{"compound": "Au3In", "space_group": "Pmmn", "method": "linear response in r2SCAN", "electron-phonon coupling λ in r2SCAN": 0.61}
{"compound": "rhombohedral ScTiN2", "space_group": "R-3m", "method": "linear response in r2SCAN", "electron-phonon coupling λ in r2SCAN": 0.46}
{"compound": "tetragonal Li3Al", "space_group": "I4/mmm", "method": "linear response in r2SCAN", "electron-phonon coupling λ in r2SCAN": 0.53}
{"compound": "cubic RhCuBe2", "space_group": "Fm-3m", "method": "linear response in r2SCAN", "electron-phonon coupling λ in r2SCAN": 0.33}
{"compound": "Lu3Th", "space_group": "Pm-3m", "method": "linear response in r2SCAN", "electron-phonon coupling λ in r2SCAN": 0.61}
{"compound": "orthorhombic Zr2Be2SiB", "space_group": "Pmmn", "method": "linear response in r2SCAN", "electron-phonon coupling λ in r2SCAN": 0.29}
{"compound": "tetragonal Pd3Cd", "space_group": "I4/mmm", "method": "linear response in r2SCAN", "electron-phonon coupling λ in r2SCAN": 0.16}
{"compound": "orthorhombic KPtTl", "space_group": "Pnma", "method": "linear response in r2SCAN", "electron-phonon coupling λ in r2SCAN": 0.28}
{"compound": "ScBeSi2", "space_group": "I4/mmm", "method": "linear response in r2SCAN", "electron-phonon coupling λ in r2SCAN": 0.49}
{"compound": "ZrBeB", "space_group": "P63/mmc", "method": "linear response in r2SCAN", "electron-phonon coupling λ in r2SCAN": 0.44}
{"compound": "tetragonal RbNb4O5F", "space_group": "P4/mmm", "method": "linear response in r2SCAN", "electron-phonon coupling λ in r2SCAN": 0.22}
{"compound": "cubic Mg3GaN", "space_group": "Pm-3m", "method": "linear response in r2SCAN", "electron-phonon coupling λ in r2SCAN": 0.33}
{"compound": "cubic SrAuAl", "space_group": "P213", "method": "linear response in r2SCAN", "electron-phonon coupling λ in r2SCAN": 0.19}
{"compound": "tetragonal LiZnAl2", "space_group": "P4/mmm", "method": "linear response in r2SCAN", "electron-phonon coupling λ in r2SCAN": 0.41}
{"compound": "tetragonal TiRuIrIn", "space_group": "P42/mmc", "method": "linear response in r2SCAN", "electron-phonon coupling λ in r2SCAN": 0.10}
{"compound": "orthorhombic CaIrSi2", "space_group": "Cmcm", "method": "linear response in r2SCAN", "electron-phonon coupling λ in r2SCAN": 0.70}
{"compound": "padmaite (BiPdSe)", "method": "linear response in r2SCAN", "electron-phonon coupling λ in r2SCAN": 0.40}
{"compound": "orthorhombic ScGeH", "space_group": "Cmcm", "method": "linear response in r2SCAN", "electron-phonon coupling λ in r2SCAN": 0.40}